Relaxed structures from a DFT study of Sc(MeCp)3 adsorbed on Al/Sc-terminated Al3Sc(111) precovered with 6.9 H per nm²

They can include metastable forms and reference structures, such as a clean host or a free molecule. Learned potentials proposed many of the starting structures, and made any amorphous part.

A slab (Al84C18H35Sc29), relaxed in rev-vdW-DF2 with the first 56 atoms held:
166
Lattice="15.3199 0 0 -7.66 13.2674 0 0 0 30" pbc="T T F"
Sc 0 0 6
Al 7.66 0 6
Al 2.736 0.948 6
Al 10.396 0.948 6
Sc 5.471 1.895 6
Al 13.131 1.895 6
Al 0.547 2.843 6
Al 8.207 2.843 6
Al 3.283 3.791 6
Sc 10.943 3.791 6
Al -1.641 4.738 6
Al 6.019 4.738 6
Sc 1.094 5.686 6
Al 8.754 5.686 6
Al -3.83 6.634 6
Al 3.83 6.634 6
Al -1.094 7.581 6
Sc 6.566 7.581 6
Al 1.641 8.529 6
Al 9.301 8.529 6
Sc -3.283 9.477 6
Al 4.377 9.477 6
Al -0.547 10.424 6
Al 7.113 10.424 6
Al -5.471 11.372 6
Sc 2.189 11.372 6
Al -2.736 12.32 6
Al 4.924 12.32 6
Al 6.019 0.316 8.364
Al 13.678 0.316 8.364
Al 1.094 1.264 8.364
Sc 8.754 1.264 8.364
Al 3.83 2.211 8.364
Al 11.49 2.211 8.364
Sc -1.094 3.159 8.364
Al 6.566 3.159 8.364
Al 1.641 4.107 8.364
Al 9.301 4.107 8.364
Sc 4.377 5.054 8.364
Al 12.037 5.054 8.364
Al -0.547 6.002 8.364
Al 7.113 6.002 8.364
Al 2.189 6.95 8.364
Sc 9.848 6.95 8.364
Al -2.736 7.897 8.364
Al 4.924 7.897 8.364
Sc 0 8.845 8.364
Al 7.66 8.845 8.364
Al -4.924 9.793 8.364
Al 2.736 9.793 8.364
Al -2.189 10.74 8.364
Sc 5.471 10.74 8.364
Al 0.547 11.688 8.364
Al 8.207 11.688 8.364
Sc -4.377 12.636 8.364
Al 3.283 12.636 8.364
Sc 12.024 0.625 10.728
Sc 2.159 2.528 10.696
Al 9.855 2.541 10.734
Al 0.008 4.442 10.737
Sc 7.671 4.424 10.706
Sc -2.197 6.313 10.726
Al 5.486 6.318 10.736
Al 8.182 7.278 10.735
Al -4.364 8.237 10.737
Sc 3.289 8.193 10.731
Al 1.114 10.11 10.739
Sc 8.764 10.121 10.733
Al 3.808 11.057 10.737
Sc -1.081 11.971 10.688
Al 6.578 12.024 10.743
Al 4.415 0.673 10.78
Al -0.581 1.601 10.779
Al 7.064 1.583 10.788
Al 4.962 3.433 10.827
Al 12.577 3.49 10.768
Al 2.772 5.334 10.777
Al 10.373 5.39 10.771
Al 0.563 7.265 10.775
Al -1.637 9.136 10.778
Al 6.004 9.206 10.813
Al -3.832 11.094 10.82
Al -6.006 12.974 10.779
Al 1.614 12.998 10.822
Al 7.563 0.015 13.141
Sc -0.026 0.051 13.135
Al 2.809 0.96 13.134
Al 8.214 2.744 13.133
Al 0.473 2.878 13.137
Al 3.355 3.68 13.124
Sc 10.906 3.833 13.124
Sc 1.153 5.655 13.128
Al 3.894 6.526 13.136
Al 11.425 6.649 13.12
Sc 6.549 7.604 13.123
Al 9.302 8.461 13.146
Sc -3.285 9.46 13.146
Al -0.507 10.341 13.105
Sc 2.183 11.387 13.128
Al -2.707 12.397 13.119
Al 10.393 0.993 13.18
Al 13.062 1.945 13.175
Al -1.616 4.728 13.203
Al 6.019 4.734 13.16
Al 8.689 5.702 13.158
Al -1.043 7.522 13.186
Al 1.635 8.54 13.211
Al 4.341 9.49 13.188
Al 7.132 10.473 13.181
Al -5.481 11.438 13.214
Al 4.955 12.228 13.173
H 13.518 0.341 14.15
H 1.715 3.954 14.128
H 9.159 4.162 14.134
H 4.792 7.912 14.139
H -1.992 10.733 14.118
H 0.41 11.704 14.112
H 3.355 12.747 14.149
H 1.026 1.488 14.16
Sc 5.449 1.875 14.202
H 6.823 3.333 14.157
H 12.006 5.238 14.154
H 2.419 6.909 14.159
H -2.715 7.757 14.159
H 7.744 8.944 14.152
H -5.063 9.768 14.159
H -0.776 11.614 16.032
H -2.821 12.906 16.018
H 2.931 1.547 16.142
C 4.003 1.707 16.226
C 4.994 0.681 16.301
H 6.834 4.745 16.305
H -3.506 10.792 16.332
H 7.266 0.881 16.361
C 4.654 2.962 16.353
H 4.162 3.934 16.364
C 6.281 1.341 16.472
C 6.042 2.752 16.535
H 8.072 3.485 16.511
C 7.066 3.803 16.824
H -2.91 9.212 16.848
C -0.836 11.478 17.111
C -3.132 10.233 17.205
C -1.909 10.856 17.808
H 1.089 12.373 17.819
H 7.105 4.022 17.905
H -3.951 10.153 17.936
C 0.147 11.879 18.053
Sc -1.85 13.234 18.545
H 2.184 0.261 18.761
H 3.906 2.459 18.779
C -1.581 10.891 19.191
C -0.312 11.517 19.344
C 4.436 1.799 19.46
H 6.413 2.821 19.699
C 2.546 0.035 19.775
C 5.758 1.987 19.939
H -5.141 12.211 19.913
C 3.919 0.594 20.011
H -2.192 10.473 19.989
H 0.215 11.673 20.281
H 1.822 0.471 20.482
C 4.934 0.043 20.838
C 6.07 0.895 20.791
H 7.005 0.745 21.325
H -2.809 12.39 21.411

A slab (Al84C18H35Sc29), relaxed in rev-vdW-DF2 with the first 56 atoms held:
166
Lattice="15.3199 0 0 -7.66 13.2674 0 0 0 30" pbc="T T F"
Sc 0 0 6
Al 7.66 0 6
Al 2.736 0.948 6
Al 10.396 0.948 6
Sc 5.471 1.895 6
Al 13.131 1.895 6
Al 0.547 2.843 6
Al 8.207 2.843 6
Al 3.283 3.791 6
Sc 10.943 3.791 6
Al -1.641 4.738 6
Al 6.019 4.738 6
Sc 1.094 5.686 6
Al 8.754 5.686 6
Al -3.83 6.634 6
Al 3.83 6.634 6
Al -1.094 7.581 6
Sc 6.566 7.581 6
Al 1.641 8.529 6
Al 9.301 8.529 6
Sc -3.283 9.477 6
Al 4.377 9.477 6
Al -0.547 10.424 6
Al 7.113 10.424 6
Al -5.471 11.372 6
Sc 2.189 11.372 6
Al -2.736 12.32 6
Al 4.924 12.32 6
Al 6.019 0.316 8.364
Al 13.678 0.316 8.364
Al 1.094 1.264 8.364
Sc 8.754 1.264 8.364
Al 3.83 2.211 8.364
Al 11.49 2.211 8.364
Sc -1.094 3.159 8.364
Al 6.566 3.159 8.364
Al 1.641 4.107 8.364
Al 9.301 4.107 8.364
Sc 4.377 5.054 8.364
Al 12.037 5.054 8.364
Al -0.547 6.002 8.364
Al 7.113 6.002 8.364
Al 2.189 6.95 8.364
Sc 9.848 6.95 8.364
Al -2.736 7.897 8.364
Al 4.924 7.897 8.364
Sc 0 8.845 8.364
Al 7.66 8.845 8.364
Al -4.924 9.793 8.364
Al 2.736 9.793 8.364
Al -2.189 10.74 8.364
Sc 5.471 10.74 8.364
Al 0.547 11.688 8.364
Al 8.207 11.688 8.364
Sc -4.377 12.636 8.364
Al 3.283 12.636 8.364
Sc 12.034 0.626 10.728
Sc 2.161 2.517 10.683
Al 9.857 2.542 10.737
Al 0.017 4.447 10.75
Sc 7.666 4.427 10.708
Sc -2.194 6.322 10.736
Al 5.488 6.318 10.731
Al 8.178 7.276 10.728
Al -4.378 8.219 10.734
Sc 3.281 8.182 10.746
Sc 8.76 10.117 10.733
Al 3.808 11.053 10.736
Sc -1.082 11.986 10.691
Al 6.583 12.025 10.744
Al 4.425 0.651 10.828
Al -0.575 1.603 10.78
Al 7.067 1.587 10.798
Al 4.962 3.416 10.805
Al 12.583 3.496 10.768
Al 2.787 5.324 10.801
Al 10.373 5.386 10.768
Al 0.553 7.268 10.768
Al -1.635 9.142 10.774
Al 5.997 9.203 10.812
Al 1.083 10.103 10.784
Al -3.84 11.066 10.771
Al -5.993 12.967 10.783
Al 1.645 12.981 10.771
Al 7.666 0.049 13.096
Sc -0.02 0.057 13.134
Al 2.83 0.949 13.134
Al 8.209 2.78 13.124
Al 0.495 2.886 13.129
Al 3.377 3.616 13.09
Sc 10.914 3.84 13.122
Al 11.415 6.641 13.123
Sc 6.551 7.608 13.118
Al 9.289 8.455 13.141
Sc -3.329 9.433 13.129
Sc 2.191 11.431 13.123
Al -2.748 12.29 13.127
Al 10.411 1.012 13.171
Al 13.075 1.961 13.173
Al -1.608 4.74 13.208
Al 5.997 4.732 13.159
Sc 1.17 5.678 13.155
Al 8.687 5.704 13.162
Al 3.899 6.551 13.157
Al -1.035 7.576 13.229
Al 1.599 8.61 13.173
Al 4.332 9.498 13.199
Al -0.58 10.401 13.15
Al 7.132 10.479 13.179
Al -5.481 11.433 13.22
Al 4.962 12.233 13.18
H 6.152 -0.001 14.137
H 13.527 0.366 14.145
H 1.737 3.945 14.105
H 9.162 4.155 14.137
H 7.733 8.95 14.148
H 0.439 11.809 14.121
H 1.02 1.498 14.163
H 6.811 3.341 14.178
H 12.012 5.238 14.157
H -2.767 7.741 14.155
H 4.823 7.962 14.15
H -5.093 9.71 14.156
H 3.397 12.749 14.155
Sc 5.466 1.867 14.292
H 2.65 6.462 14.336
H -0.865 11.601 16.027
H -2.962 12.979 16.106
H 2.913 1.735 16.183
H -3.535 10.767 16.174
C 3.991 1.829 16.289
C 4.916 0.746 16.383
C 4.716 3.042 16.418
H 4.284 4.042 16.405
H 6.997 4.691 16.37
H 7.197 0.808 16.461
C 6.241 1.328 16.559
C 6.088 2.75 16.608
H 8.158 3.358 16.573
H -3.063 9.183 16.799
C 7.175 3.738 16.89
C -3.259 10.229 17.096
C -0.949 11.439 17.102
H -4.133 10.22 17.765
C -2.047 10.817 17.755
H 0.986 12.257 17.878
H 7.231 3.955 17.97
C 0.026 11.78 18.076
Sc -1.938 13.172 18.583
H 2.111 0.427 18.745
H 3.959 2.489 18.85
C -1.749 10.796 19.144
C -0.467 11.382 19.343
C 4.437 1.783 19.524
C 2.452 0.111 19.742
H 6.464 2.683 19.825
H -5.282 12.282 19.8
H -2.382 10.364 19.916
C 3.844 0.593 20.027
C 5.757 1.882 20.034
H 0.046 11.491 20.296
H 1.739 0.523 20.475
C 5.993 0.751 20.856
C -2.85 13.228 20.854
H 6.907 0.534 21.403
H -2.994 12.295 21.395

A slab (Al84C18H35Sc29), relaxed in rev-vdW-DF2 with the first 56 atoms held:
166
Lattice="15.3199 0 0 -7.66 13.2674 0 0 0 30" pbc="T T F"
Sc 0 0 6
Al 7.66 0 6
Al 2.736 0.948 6
Al 10.396 0.948 6
Sc 5.471 1.895 6
Al 13.131 1.895 6
Al 0.547 2.843 6
Al 8.207 2.843 6
Al 3.283 3.791 6
Sc 10.943 3.791 6
Al -1.641 4.738 6
Al 6.019 4.738 6
Sc 1.094 5.686 6
Al 8.754 5.686 6
Al -3.83 6.634 6
Al 3.83 6.634 6
Al -1.094 7.581 6
Sc 6.566 7.581 6
Al 1.641 8.529 6
Al 9.301 8.529 6
Sc -3.283 9.477 6
Al 4.377 9.477 6
Al -0.547 10.424 6
Al 7.113 10.424 6
Al -5.471 11.372 6
Sc 2.189 11.372 6
Al -2.736 12.32 6
Al 4.924 12.32 6
Al 6.019 0.316 8.364
Al 13.678 0.316 8.364
Al 1.094 1.264 8.364
Sc 8.754 1.264 8.364
Al 3.83 2.211 8.364
Al 11.49 2.211 8.364
Sc -1.094 3.159 8.364
Al 6.566 3.159 8.364
Al 1.641 4.107 8.364
Al 9.301 4.107 8.364
Sc 4.377 5.054 8.364
Al 12.037 5.054 8.364
Al -0.547 6.002 8.364
Al 7.113 6.002 8.364
Al 2.189 6.95 8.364
Sc 9.848 6.95 8.364
Al -2.736 7.897 8.364
Al 4.924 7.897 8.364
Sc 0 8.845 8.364
Al 7.66 8.845 8.364
Al -4.924 9.793 8.364
Al 2.736 9.793 8.364
Al -2.189 10.74 8.364
Sc 5.471 10.74 8.364
Al 0.547 11.688 8.364
Al 8.207 11.688 8.364
Sc -4.377 12.636 8.364
Al 3.283 12.636 8.364
Sc 12.015 0.623 10.727
Sc 2.162 2.528 10.688
Al 9.848 2.543 10.737
Al 12.556 3.474 10.738
Al 0.011 4.434 10.744
Sc 7.677 4.435 10.708
Sc -2.188 6.309 10.724
Al 5.487 6.314 10.744
Al -4.363 8.233 10.738
Sc 3.29 8.187 10.722
Al -1.632 9.146 10.739
Al 1.114 10.109 10.733
Sc 8.762 10.119 10.738
Al 3.804 11.052 10.736
Sc -1.083 11.972 10.694
Al 6.577 12.017 10.738
Al 4.415 0.678 10.77
Al -0.575 1.569 10.78
Al 7.06 1.587 10.79
Al 4.961 3.438 10.836
Al 2.752 5.337 10.783
Al 10.383 5.421 10.814
Al 0.547 7.269 10.816
Al 8.208 7.291 10.771
Al 5.998 9.176 10.775
Al -3.817 11.095 10.771
Al -5.992 12.954 10.813
Al 1.607 12.999 10.819
Al 7.566 0.028 13.142
Al 2.806 0.972 13.103
Al 0.498 2.819 13.116
Al 8.213 2.765 13.135
Al 3.346 3.685 13.13
Sc 10.921 3.823 13.125
Al -1.641 4.646 13.139
Sc 1.1 5.634 13.15
Al 3.877 6.52 13.142
Sc 6.54 7.613 13.133
Sc -3.24 9.511 13.103
Al -0.497 10.311 13.128
Al 7.043 10.431 13.13
Sc 2.162 11.385 13.121
Al 4.91 12.236 13.142
Al -2.723 12.402 13.127
Sc 7.63 13.248 13.143
Al 10.378 0.991 13.185
Al 13.07 1.898 13.187
Al 6.032 4.738 13.166
Al 8.716 5.736 13.171
Al -3.822 6.702 13.194
Al -1.111 7.571 13.198
Al 1.646 8.529 13.187
Al 9.352 8.519 13.223
Al 4.313 9.481 13.182
Al -5.417 11.376 13.206
H 1.098 1.395 14.137
H 9.173 4.184 14.131
H 12.111 5.165 14.139
H 2.359 6.943 14.149
H 4.776 7.898 14.148
H -2.001 10.797 14.09
H 0.388 11.674 14.111
H 3.341 12.733 14.145
H 13.516 0.272 14.17
Sc 5.454 1.866 14.192
H 6.821 3.338 14.176
H 1.625 3.917 14.156
H -0.689 5.909 14.159
H 7.659 9.018 14.158
H 8.2 11.55 14.156
H -2.93 12.857 15.941
H -0.863 11.476 16.024
H 2.927 1.6 16.116
C 4.94 0.618 16.247
C 4.006 1.698 16.21
H -3.631 10.691 16.231
H 7.216 0.69 16.331
C 6.258 1.201 16.444
C 4.722 2.91 16.386
H 4.282 3.906 16.43
H 6.976 4.584 16.45
H 8.158 3.255 16.495
C 6.097 2.618 16.554
H -3.013 9.105 16.704
C 7.184 3.594 16.88
C -3.267 10.106 17.093
C -0.969 11.344 17.1
H -4.104 9.983 17.797
C -2.073 10.73 17.752
H 0.931 12.229 17.885
H 7.283 3.716 17.973
C -0.023 11.741 18.081
Sc -2.028 13.11 18.492
H 3.112 1.717 18.736
C -1.804 10.768 19.147
H 5.479 2.886 19.247
H -5.497 12.342 19.181
C 3.886 1.327 19.392
C -0.538 11.386 19.352
C 5.134 1.944 19.663
H -2.452 10.363 19.922
C 3.808 0.113 20.133
C -5.021 12.442 20.168
H -0.052 11.548 20.31
H -4.726 11.439 20.507
C 5.839 1.115 20.575
H -5.795 12.807 20.862
C -2.645 13.266 20.872
H 6.829 1.306 20.984
H -2.39 12.444 21.538

A slab (Al84C18H35Sc29), relaxed in rev-vdW-DF2 with the first 56 atoms held:
166
Lattice="15.3199 0 0 -7.66 13.2674 0 0 0 30" pbc="T T F"
Sc 0 0 6
Al 7.66 0 6
Al 2.736 0.948 6
Al 10.396 0.948 6
Sc 5.471 1.895 6
Al 13.131 1.895 6
Al 0.547 2.843 6
Al 8.207 2.843 6
Al 3.283 3.791 6
Sc 10.943 3.791 6
Al -1.641 4.738 6
Al 6.019 4.738 6
Sc 1.094 5.686 6
Al 8.754 5.686 6
Al -3.83 6.634 6
Al 3.83 6.634 6
Al -1.094 7.581 6
Sc 6.566 7.581 6
Al 1.641 8.529 6
Al 9.301 8.529 6
Sc -3.283 9.477 6
Al 4.377 9.477 6
Al -0.547 10.424 6
Al 7.113 10.424 6
Al -5.471 11.372 6
Sc 2.189 11.372 6
Al -2.736 12.32 6
Al 4.924 12.32 6
Al 6.019 0.316 8.364
Al 13.678 0.316 8.364
Al 1.094 1.264 8.364
Sc 8.754 1.264 8.364
Al 3.83 2.211 8.364
Al 11.49 2.211 8.364
Sc -1.094 3.159 8.364
Al 6.566 3.159 8.364
Al 1.641 4.107 8.364
Al 9.301 4.107 8.364
Sc 4.377 5.054 8.364
Al 12.037 5.054 8.364
Al -0.547 6.002 8.364
Al 7.113 6.002 8.364
Al 2.189 6.95 8.364
Sc 9.848 6.95 8.364
Al -2.736 7.897 8.364
Al 4.924 7.897 8.364
Sc 0 8.845 8.364
Al 7.66 8.845 8.364
Al -4.924 9.793 8.364
Al 2.736 9.793 8.364
Al -2.189 10.74 8.364
Sc 5.471 10.74 8.364
Al 0.547 11.688 8.364
Al 8.207 11.688 8.364
Sc -4.377 12.636 8.364
Al 3.283 12.636 8.364
Sc 12.017 0.623 10.727
Sc 2.163 2.528 10.689
Al 9.849 2.543 10.736
Al 12.556 3.475 10.738
Al 0.011 4.434 10.744
Sc 7.679 4.436 10.705
Sc -2.188 6.309 10.724
Al 5.488 6.315 10.742
Al -4.363 8.234 10.738
Sc 3.29 8.188 10.722
Al -1.632 9.148 10.739
Al 1.114 10.111 10.733
Sc 8.763 10.12 10.738
Al 3.805 11.052 10.736
Sc -1.085 11.973 10.696
Al 6.578 12.018 10.739
Al 4.415 0.678 10.774
Al -0.574 1.57 10.78
Al 7.06 1.588 10.791
Al 4.962 3.437 10.834
Al 2.752 5.337 10.782
Al 10.385 5.422 10.813
Al 0.548 7.27 10.815
Al 8.209 7.292 10.77
Al 5.999 9.177 10.775
Al -3.817 11.097 10.773
Al -5.989 12.954 10.816
Al 1.606 13.001 10.819
Al 7.565 0.033 13.145
Al 2.81 0.975 13.113
Al 0.499 2.819 13.117
Al 8.215 2.767 13.133
Al 3.346 3.688 13.126
Sc 10.923 3.824 13.124
Al -1.641 4.647 13.139
Sc 1.101 5.635 13.149
Al 3.877 6.521 13.141
Sc 6.541 7.615 13.131
Sc -3.237 9.512 13.103
Al -0.495 10.312 13.128
Al 7.045 10.432 13.13
Sc 2.165 11.386 13.12
Al 4.912 12.237 13.143
Al -2.721 12.407 13.145
Sc 7.632 13.249 13.144
Al 10.38 0.992 13.185
Al 13.072 1.899 13.187
Al 6.033 4.741 13.155
Al 8.718 5.738 13.167
Al -3.821 6.703 13.194
Al -1.11 7.572 13.197
Al 1.647 8.53 13.187
Al 9.354 8.52 13.223
Al 4.314 9.482 13.181
Al -5.415 11.376 13.21
H 1.104 1.394 14.138
H 9.173 4.184 14.128
H 12.112 5.166 14.139
H 2.359 6.944 14.149
H 4.777 7.898 14.147
H -1.995 10.794 14.096
H 0.393 11.678 14.1
H 3.341 12.734 14.146
H 13.517 0.271 14.17
Sc 5.457 1.881 14.204
H 6.822 3.348 14.162
H 1.621 3.919 14.157
H -0.688 5.91 14.159
H 7.66 9.018 14.158
H 8.204 11.551 14.155
H -0.78 11.61 15.97
H -2.832 12.91 16.026
H 2.95 1.581 16.151
C 4.025 1.724 16.237
C 5.001 0.684 16.303
H 7.275 0.851 16.345
H 6.906 4.722 16.325
H -3.505 10.766 16.34
C 4.695 2.969 16.36
H 4.217 3.948 16.373
C 6.298 1.326 16.464
C 6.081 2.739 16.532
H 8.123 3.439 16.52
C 7.122 3.77 16.834
H -2.843 9.187 16.77
C -0.811 11.459 17.048
C -3.084 10.184 17.177
H 1.128 12.357 17.714
C -1.858 10.818 17.764
H 7.159 3.975 17.917
H -3.874 10.049 17.93
C 0.195 11.854 17.968
Sc -1.792 13.191 18.524
H 2.244 0.713 18.658
H 4.223 2.584 18.802
C -1.494 10.837 19.138
C -0.226 11.471 19.265
C 4.647 1.844 19.475
H -5.192 12.444 19.532
C 2.577 0.27 19.607
C 3.984 0.675 19.934
H 6.706 2.638 19.852
H -2.075 10.402 19.948
C 5.956 1.868 20.022
H 0.329 11.614 20.189
H 1.881 0.61 20.391
C 6.113 0.712 20.826
C -2.763 13.245 20.771
H -2.968 12.311 21.29
H 6.999 0.441 21.394

A slab (Al84C18H35Sc29), relaxed in rev-vdW-DF2 with the first 56 atoms held:
166
Lattice="15.3199 0 0 -7.66 13.2674 0 0 0 30" pbc="T T F"
Sc 0 0 6
Al 7.66 0 6
Al 2.736 0.948 6
Al 10.396 0.948 6
Sc 5.471 1.895 6
Al 13.131 1.895 6
Al 0.547 2.843 6
Al 8.207 2.843 6
Al 3.283 3.791 6
Sc 10.943 3.791 6
Al -1.641 4.738 6
Al 6.019 4.738 6
Sc 1.094 5.686 6
Al 8.754 5.686 6
Al -3.83 6.634 6
Al 3.83 6.634 6
Al -1.094 7.581 6
Sc 6.566 7.581 6
Al 1.641 8.529 6
Al 9.301 8.529 6
Sc -3.283 9.477 6
Al 4.377 9.477 6
Al -0.547 10.424 6
Al 7.113 10.424 6
Al -5.471 11.372 6
Sc 2.189 11.372 6
Al -2.736 12.32 6
Al 4.924 12.32 6
Al 6.019 0.316 8.364
Al 13.678 0.316 8.364
Al 1.094 1.264 8.364
Sc 8.754 1.264 8.364
Al 3.83 2.211 8.364
Al 11.49 2.211 8.364
Sc -1.094 3.159 8.364
Al 6.566 3.159 8.364
Al 1.641 4.107 8.364
Al 9.301 4.107 8.364
Sc 4.377 5.054 8.364
Al 12.037 5.054 8.364
Al -0.547 6.002 8.364
Al 7.113 6.002 8.364
Al 2.189 6.95 8.364
Sc 9.848 6.95 8.364
Al -2.736 7.897 8.364
Al 4.924 7.897 8.364
Sc 0 8.845 8.364
Al 7.66 8.845 8.364
Al -4.924 9.793 8.364
Al 2.736 9.793 8.364
Al -2.189 10.74 8.364
Sc 5.471 10.74 8.364
Al 0.547 11.688 8.364
Al 8.207 11.688 8.364
Sc -4.377 12.636 8.364
Al 3.283 12.636 8.364
Al 4.388 0.639 10.733
Sc 12.03 0.637 10.729
Al 7.08 1.583 10.729
Sc 2.187 2.515 10.724
Al 9.843 2.531 10.735
Sc 7.662 4.423 10.725
Al 2.716 5.367 10.731
Sc -2.183 6.311 10.712
Al 5.49 6.336 10.742
Sc 3.293 8.204 10.725
Al -1.637 9.154 10.739
Al 1.117 10.126 10.73
Sc 8.748 10.103 10.72
Sc -1.094 11.996 10.72
Al 6.577 12.025 10.74
Al -0.537 1.589 10.778
Al 4.908 3.515 10.806
Al 12.582 3.461 10.772
Al -0.015 4.42 10.774
Al 10.383 5.372 10.776
Al 0.563 7.28 10.761
Al 8.219 7.279 10.78
Al -4.367 8.194 10.775
Al 6 9.184 10.774
Al -3.813 11.049 10.771
Al 3.831 11.075 10.767
Al -5.996 12.927 10.77
Al 1.617 12.968 10.761
Al 2.781 0.861 13.137
Al 10.317 0.952 13.12
Sc 5.447 1.912 13.121
Al 8.188 2.773 13.137
Sc 10.898 3.751 13.133
Sc 1.103 5.714 13.117
Al -1.024 7.615 13.13
Sc 6.544 7.633 13.137
Sc -3.223 9.454 13.138
Al -0.485 10.356 13.132
Al 7.03 10.465 13.149
Sc 2.164 11.418 13.118
Sc -7.616 13.255 13.131
Al 7.598 0.025 13.175
Al 13.173 1.889 13.213
Al 0.533 2.879 13.201
Al 3.243 3.803 13.175
Al -1.67 4.696 13.184
Al 6.035 4.784 13.174
Al 8.734 5.731 13.214
Al 3.87 6.537 13.178
Al 11.466 6.592 13.194
Al 9.351 8.511 13.205
Al 1.674 8.577 13.163
Al 4.325 9.537 13.186
Al -5.416 11.309 13.17
Al -2.743 12.336 13.198
Al 4.944 12.329 13.202
H 11.428 2.045 14.148
H 3.695 2.239 14.14
H 6.629 3.26 14.141
H -0.646 6.072 14.101
H -2.603 7.769 14.073
H 4.765 7.918 14.143
H 7.658 9.039 14.145
H -2.001 10.781 14.111
H 8.257 11.547 14.136
H 0.408 11.699 14.148
H 3.272 12.807 14.149
H 1.293 1.268 14.15
H 9.129 4.011 14.159
H 2.298 7.045 14.154
H 0.361 7.838 16.086
H -3.653 11.131 16.152
H 0.744 5.777 16.257
H -1.831 6.292 16.431
C -0.62 8.177 16.389
C -1.765 7.368 16.59
H -0.316 10.381 16.619
C -0.978 9.516 16.678
C -2.858 8.239 16.873
C -2.384 9.568 16.916
H -3.887 7.921 17.029
C -3.187 10.818 17.104
H 1.724 4.708 17.269
C 0.808 5.321 17.259
H -0.045 4.633 17.368
H -2.553 11.655 17.434
H 1.969 8.059 17.467
H -4.004 10.696 17.829
C 1.482 7.604 18.327
C 0.845 6.343 18.353
Sc -1.042 8.107 18.887
H -4.145 8.932 19.041
C 1.399 8.187 19.621
C 0.353 6.154 19.68
C -3.336 8.808 19.75
H -2.396 10.838 19.82
H 1.821 9.145 19.92
H -0.159 5.261 20.04
C -2.411 9.8 20.149
H -3.536 6.661 20.338
C -3.016 7.613 20.433
C 0.752 7.26 20.467
C -1.557 9.243 21.15
C -1.949 7.897 21.324
H -0.07 10.8 21.347
H 0.591 7.38 21.53
C -0.548 10.011 21.947
H -1.506 7.185 22.015
H 0.246 9.367 22.351
H -1.03 10.506 22.806
